Ag1 La1 Te2 [P21/c]
functional: r2SCAN+rVV10
per-atom electron population of the occupied Ag(4d) states: 9.9
centroid of the occupied Ag 4d PDOS (E_VBM = 0): -3.79 eV
per-atom electron population of the occupied La(5d) states: 1.9
per-atom electron population of the occupied La(4f) states: 0.2
centroid of the occupied La 4f PDOS (E_VBM = 0): -1.09 eV
per-atom electron population of the occupied Te(5s) states: 1.7

Ti2Ta2In [I4/mmm]
functional: r2SCAN
per-atom electron population of the occupied Ti(3d) states: 2.9
DOS-weighted average of E − E_F over occupied Ti 3d states: -1.31 eV
per-atom electron population of the occupied Ta(5d) states: 4.1
DOS-weighted average of E − E_F over occupied Ta 5d states: -1.65 eV
per-atom electron population of the occupied In(5s) states: 1.2
DOS-weighted average of E − E_F over occupied In 5s states: -6.04 eV